When FrRb2Br3 [P-3m1, trigonal] is calculated with DD-RSH-CAM, the calculated largest eigenvalue gap in the neighborhood of the Fermi level is 7.346 eV and the calculated energy gap between occupied and unoccupied states is 7.346 eV. When a selenium-on-sulfur substitution (SeS) (site 4 of 7) in CdZn6S7 [R3m, rhombohedral] (1 in 21) is calculated with r2SCANh, the calculated largest eigenvalue gap in the neighborhood of the Fermi level is 2.779 eV and the calculated energy gap between occupied and unoccupied states is 2.779 eV.